Calculations on Pd6CuAs (I4/mmm) with r2SCAN yield a Fermi-level density of states of 0.51 per eV per atom.
With r2SCAN, we obtain for LaSi2 (C2/m, no. 12) a Fermi-level density of states of 0.23 per eV per atom.
With r2SCAN, we obtain for Sr2Au4Zn3Sn (P-4m2) a Fermi-level density of states of 0.35 per eV per atom.
With r2SCAN, we obtain for La4FeIn (Immm, no. 71) a Fermi-level density of states of 0.82 per eV per atom.
With r2SCAN, we obtain for IrZn2Si (P63/mmc, no. 194) a Fermi-level density of states of 0.16 per eV per atom.
Calculations on Ca2LaZn2Si2 (R-3m) with r2SCAN+rVV10 yield a Fermi-level density of states of 0.53 per eV per atom.
Calculations on Gd3Ru (Pnma, no. 62) with r2SCAN yield a Fermi-level density of states of 0.78 per eV per atom.
Calculations on EuMgZn (P-62m, no. 189) with r2SCAN yield a Fermi-level density of states of 0.90 per eV per atom.
Calculations on La3Co2Ge2 (Immm, no. 71) with r2SCAN yield a Fermi-level density of states of 0.67 per eV per atom.
With r2SCAN, we obtain for La4YMg (P4/mmm, no. 123) a Fermi-level density of states of 0.89 per eV per atom.
With r2SCAN, we obtain for Zr2Pd3Pt4 (C2/m, no. 12) a Fermi-level density of states of 0.54 per eV per atom.
Calculations on ZrAlB4 (P6/mmm, no. 191) with r2SCAN yield a Fermi-level density of states of 0.19 per eV per atom.